Calculated properties

r2SCAN run on InAl₅P₂Sb₄ in P1, No. 1, substitutional Zn on the In site, 1 of 4 replaced finished: lattice constant a = 4.191 angstrom, b lattice parameter = 8.498 angstrom, unit-cell parameter c = 9.513 angstrom, average nearest-neighbor distance at the 4-coordinate dopant site = 2.547 angstrom, atomic volume change ΔΩ/Ω0 = -1.204 %
r2SCAN run on Au₆AgIn₂Sb in Cm, No. 8 finished: lattice constant a = 13.94 angstrom, b lattice parameter = 4.523 angstrom, unit-cell parameter c = 8.061 angstrom
r2SCAN run on InGa₅PAs₅ in Pm, No. 6 finished: lattice constant a = 6.995 angstrom, b lattice parameter = 4.035 angstrom, unit-cell parameter c = 9.873 angstrom
r2SCAN run on Ca₂La₂Ru in P2/m, No. 10, substitutional Ir on the Ru site, 1 of 6 replaced finished: lattice constant a = 5.503 angstrom, b lattice parameter = 5.478 angstrom, unit-cell parameter c = 5.963 angstrom, average nearest-neighbor distance at the 6-coordinate dopant site = 2.848 angstrom, atomic volume change ΔΩ/Ω0 = 0.851 %
PBEsol run on Rb2NaHoF6 in I4/m, Cs substituting for Rb, 1 in 6 finished: lattice constant a = 6.245 angstrom, unit-cell parameter c = 8.927 angstrom, average nearest-neighbor distance at the 12-coordinate dopant site = 3.166 angstrom, atomic volume change ΔΩ/Ω0 = 1.089 %
r2SCAN run on Co₂AlSi in Fm3̄m, No. 225 finished: lattice constant a = 5.570 angstrom
r2SCAN+D3(BJ) run on MoReSn₂S₈ in P6̄m2, No. 187, substitutional Al on the Sn site, Al doping level: 25% finished: lattice constant a = 3.368 angstrom, unit-cell parameter c = 23.93 angstrom, average nearest-neighbor distance at the 6-coordinate dopant site = 2.417 angstrom, atomic volume change ΔΩ/Ω0 = -2.710 %
r2SCAN run on HfAg4Zn5 in P4/mmm finished: lattice constant a = 3.095 angstrom, unit-cell parameter c = 16.64 angstrom, mass density = 9.760 g/cm³, ⟨dNN⟩ = 2.734 angstrom, minimum distance between any two atoms = 2.717 angstrom
r2SCAN run on Mg₃Ge₂ in P4₃2₁2, No. 96 finished: lattice constant a = 5.307 angstrom, unit-cell parameter c = 13.95 angstrom, mass density = 3.690 g/cm³, ⟨dNN⟩ = 2.706 angstrom, minimum distance between any two atoms = 2.604 angstrom
r2SCAN run on RhSn2 in I4/mcm finished: lattice constant a = 6.433 angstrom, unit-cell parameter c = 5.712 angstrom; vs experiment: a = 6.398, c = 5.643 Å (CuAl2 type, quenched from above 500 C)
r2SCAN run on Sc₂S in P6₃/mmc, No. 194 finished: lattice constant a = 3.491 angstrom, unit-cell parameter c = 11.93 angstrom, mass density = 3.217 g/cm³, ⟨dNN⟩ = 2.626 angstrom, minimum distance between any two atoms = 2.626 angstrom
r2SCAN run on NiAuSn6 in C2/m, As substituting for Sn (site 3 of 4), 1 in 24 finished: lattice constant a = 13.22 angstrom, b lattice parameter = 9.345 angstrom, unit-cell parameter c = 9.386 angstrom, average nearest-neighbor distance at the 4-coordinate dopant site = 2.646 angstrom, atomic volume change ΔΩ/Ω0 = -1.141 %